At the PBEsol level, NiLiO$_2$ [P2$_1$/c, monoclinic] shows an atomic volume of 8 Å³/atom. According to r2SCAN, geikielite (TiMgO$_3$) (under uniaxial strain of -3.6% in the [1$\bar{1}$00] direction) has an average transverse strain of 1.075 %. At the HSE06+D3(BJ) level, Hf3Zr2S6Se4 [P3m1] shows a ΔE$_f$ of -1.7 eV atom⁻¹. According to r2SCAN, Sn$_2$Ag$_2$Ba [I4/mmm, tetragonal] (-1.5% (100) biaxial strain) has a density of states within about 0.2 eV of the Fermi energy of 0.356 states/eV per atom, a ΔE vs. the undeformed cell of 4.486 meV/atom and a direction-averaged in-plane stress σ$_{ip}$ (positive for tension) of -1.801 GPa.